Computed values

## polar o-phase (Pca21) HfO2 (111) film with 5 layers of metal ions and vacuum on both sides, polar axis ∥ c, surface O-to-F exchange (2 F per O) at a coverage of 4 exchanged O per 45 Å² on each face
r2SCAN on r2SCAN+rVV10 geometries results
remark: not checked against measurements
vacuum level step across the film (positive-polarization side minus negative-polarization side): -0.51 eV

## polar o-phase (Pca21) Hf0.5Zr0.5O2 (111) film with 5 layers of metal ions and vacuum on both sides, c as the polar axis, Hf and Zr alternating plane by plane, each face of the 45 Å² slab cell carrying 2 × (NH instead of O)
r2SCAN+rVV10 results
remark: not checked against measurements; sensitive to the arrangement of H
vacuum level step across the film (positive-polarization side minus negative-polarization side): -1.32 eV
shift in bulk-based ionization potential from the bare-slab value (averaged over both surfaces): -1.25 eV